Calculated properties

Hf(NEtMe)4 adsorbed on Si(111), with one CH3 on each top Si atom, non-dissociative adsorption, θ = 0.65 nm⁻² by rev-vdW-DF2//r2SCAN+rVV10 (remark: not checked against measurements) -> adsorption energy (negative if bound) -0.61 eV
a single Mo adatom on Cu(111) with Au in a quarter of its top layer by RPBE (remark: the same calculation in r2SCAN+rVV10 missed its lab check on metal adatoms; the added element's arrangement is assumed) -> adsorption energy from the free atom (negative if bound) -2.037 eV
tBuCOOH adsorbed on TiN(111), with a full layer of O in the places of the next N, non-dissociative adsorption, θ = 1.08 nm⁻² by rev-vdW-DF2 (remark: not checked against measurements; an idealized termination; at best metastable, as a reacted form is lower in r2SCAN+rVV10; a bond of the surface opens) -> adsorption energy (negative if bound) -0.80 eV
CCHC on Ru(10-11) by rev-vdW-DF2 -> shortest bond from adsorbate C to surface Ru 2.07 Å, C-C bond length within the adsorbate 1.50 Å, C-H bond length within the adsorbate 1.10 Å
amorphous Al2O3 with 7.2 OH per nm², carrying the product of O-H* + Mo(NMe2)4 → O-Mo(NMe2)3* + HNMe2, reaction Mo(NMe2)3* + H2 → MoH(NMe2)2* + HNMe2, 1.11 nm² cell, gas at 10 Pa by transition-state theory on r2SCAN+rVV10 (remark: not checked against measurements; a spin crossing wasn't calculated; a structure isn't fully relaxed; one patch of a glass that a learned potential made; the path was followed in a higher electronic state; the precursor's own reaction is doubtful; the slab has a lower form) -> log10 of the reverse rate constant in s⁻¹ (250 °C) 1.6, log10 of the reaction probability per collision (250 °C) -8.0
amorphous indium-gallium oxide (1:1 In:Ga), O vacancy (charge +1; the missing O was bonded to 2 In and 1 Ga; nearest metals In at 2.1 Å, In at 2.3 Å, Ga at 3.3 Å, In at 3.4 Å and In at 3.6 Å) by HSE06 on r2SCAN geometries (remark: not checked against measurements; a learned potential made the glass; it may ionize in a larger cell; this form is never the stable one in HSE06) -> standard deviation of the whole ESR pattern from In, Ga and H hyperfine splittings 522.0 mT, standard deviation of the whole ESR pattern from In, Ga and H hyperfine splittings (without the nucleus that adds most) 58.6 mT, participation ratio of the spin (as a share of a cell of about 180 atoms) 0.031
non-crystalline In–Ga–Zn oxide with [In]:[Ga]:[Zn] = 3:1:2, In atom (bonded to 5 O at 2.08 to 2.19 Å), quenched sample no. 6, free of defects by LAK on r2SCAN geometries (remark: such values missed their lab check, which had only other elements; a learned potential made the glass) -> quadrupole coupling C_Q of ¹¹⁵In 124 MHz
the reaction cyclo[CH2CH2CH2CH2CH]* → cyclo[CH2CH2CH2CHCH]* + H* on Co/Si-terminated CoSi2(110) by rev-vdW-DF2 (remark: not checked against measurements) -> reaction energy (each species adsorbed separately) -0.12 eV
non-crystalline In–Ga–Zn oxide with [In]:[Ga]:[Zn] = 1:3:2, Ga atom (neighbours O at 1.87, 1.91 and 1.92 Å; H at 1.62 Å; nearest metal Zn at 2.88 Å; 1.62 Å from the defect) at an O vacancy holding one H (charge +1; as H on metal; the missing O was bonded to 1 Ga and 3 Zn; nearest metals Ga at 1.7 Å, Zn at 2.1 Å, Zn at 2.1 Å, Zn at 2.3 Å and Ga at 3.0 Å) by LAK ΔSCF on r2SCAN geometries (remark: not checked against measurements; a learned potential made the glass; without the cell's charged background, about 0.2 eV higher per unit of positive charge) -> core-level Ga 2p binding-energy shift (relative to its element's mean in the defect-free film) 0.51 eV
P-doped silica glass (PSG, atomic P/Si = 1/8, Si$_{32}$P$_4$O$_{74}$ supercell), reaction P=O + HF → P(F)-OH of one molecule with one P=O bond, at one 1.45 Å bond picked as typical, with the attacked P bonded to O at 1.45, O at 1.55, O at 1.55 and O at 1.59 Å, and the double bond's O to 1 P, with the molecule beside it, before it reacts by r2SCAN+rVV10 (remark: the glass is a bond-switching model) -> Bader charge of the attacked P 3.79 e, Bader charge of the double bond's O -1.48 e, Bader charge of the molecule's F -0.81 e, Bader charge of the transferred H 0.76 e
a-InGaZnO$_4$ obtained at a quenching rate of 270 K ps⁻¹, O atom (bonded to 2 In and 1 Ga; 3.42 Å from the defect) at an O vacancy (charge +2; the missing O was bonded to 1 In, 1 Ga and 1 Zn; nearest metals In at 2.6 Å, Zn at 2.7 Å, Zn at 2.8 Å, Ga at 2.9 Å and In at 3.1 Å) by DFT (r2SCAN) (remark: such values missed their lab check; a learned potential made the glass; includes a lasting rearrangement of the glass) -> quadrupole coupling C_Q of ¹⁷O 5.19 MHz, field-gradient asymmetry η 0.45
non-crystalline In–Ga–Zn oxide with [In]:[Ga]:[Zn] = 4:2:3, O atom (bonded to 3 In and 1 Zn; 3.27 Å from the defect) at interstitial H (charge +1; as a hydroxyl; nearest metals Zn at 2.4 Å, In at 2.5 Å, Zn at 2.5 Å, In at 2.6 Å and In at 2.6 Å) by DFT (r2SCAN) (remark: such values missed their lab check; a learned potential made the glass) -> quadrupole coupling C_Q of ¹⁷O 2.72 MHz, field-gradient asymmetry η 0.55